Simulation summary

We ran AMSET without the carriers' screening of phonons (r2SCAN's bands fitted to HSE06's, with spin-orbit coupling) on orthorhombic Ga1 La3 O6 (space group Cmc2_1, No. 36) and found that its mobility of electrons at 900 K by AMSET is 3 cm²/(V s), its peak power factor with electrons at 900 K by AMSET is 1.0 μW/(cm K²), its Seebeck coefficient with 10¹⁹ electrons per cm³ at 900 K by AMSET is -339 μV/K, its peak figure of merit with electrons at 900 K for an assumed lattice is 0.09, its mobility of electrons at 900 K by AMSET along the second-best axis is 3 cm²/(V s) and its rate at which polar phonons scatter electrons in the pure crystal at 900 K is 658.9 per ps.